Calculated properties

AgCuBi (No. 139), -1.2% uniaxial strain along [100] by PET-MAD-S 1.6 (machine-learned potential) → V/N 20 A^3/atom
LaPdAl (No. 62) by DFT-PBEsol → calculated density 7.098 g/cm³, average nearest-neighbour interatomic distance 2.671 angstrom, lattice constant a 7.276 angstrom, unit-cell parameter b 4.558 angstrom, c lattice constant 7.685 angstrom, average La-site bond length (11 nearest neighbors) 3.234 angstrom
BaAgIn6 (No. 123) by DFT (r2SCAN) → formation energy per atom -0.4 eV atom⁻¹
VCrP (No. 189) by MACE-MPA-0 (machine-learned potential) → V/N 12 A^3/atom
hexagonal WSi2 (No. 180), +1.6% uniaxial strain along [1-100] by hybrid DFT (HSE06) → computed band-gap energy 0.4 eV; vs experimental value: WSi2 (hexagonal, P6222): band gap 0.4 eV (film, from temperature dependence of resistivity, resistivity versus temperature)
Y2ZnSnO6 (C2/m), at 7.5 GPa by DFT (r2SCAN) → absorption edge at α = 10 μm⁻¹ 5.322 eV, optical reflectance for 589 nm light 12.08 %, index of refraction at 589 nm 2.065, extinction coefficient k at 589 nm 0.000, index of refraction at 193 nm 2.792, extinction coefficient k at 193 nm 0.746
Co5Ag3 (No. 156), spins ferromagnetic by AM05 → N(E) within ~0.2 eV of E_F 0.885 states/eV per atom, spin polarisation of the electronic states near the Fermi level -65.03 %, largest local magnetic moment (spin contribution) 1.723 μ_B
brannerite-type ZnV2O6 by DFT (r2SCAN) (remark: doubtful) → electron effective mass m* 1.70 mₑ